{"formula": "20 nm Si:P ([P] = 1×10²¹ cm⁻³) on Si:B ([B] = 1×10¹⁷ cm⁻³) after a 1250 °C/0.008 s anneal", "xc": "VASP (r²SCAN) with the Fermi model", "drive-in length [nm]": 25.7, "sheet resistance (R_sh) [Ω/sq]": 153, "junction slope [nm/decade]": 1.64, "electrically active surface concentration [10¹⁹ cm⁻³]": 33.8}
{"formula": "layer of silicon 33 nm thick, doped with 3×10²⁰ cm⁻³ arsenic on a substrate with 5×10¹⁸ cm⁻³ boron and held at 1250 °C for 0.0044 s with the interstitial concentration scaled by a factor of 5", "xc": "Our DFT code (PBEsol)", "drive-in length [nm]": 2.75, "sheet resistance (R_sh) [Ω/sq]": 172, "junction slope [nm/decade]": 0.698, "electrically active surface concentration [10¹⁹ cm⁻³]": 24.6}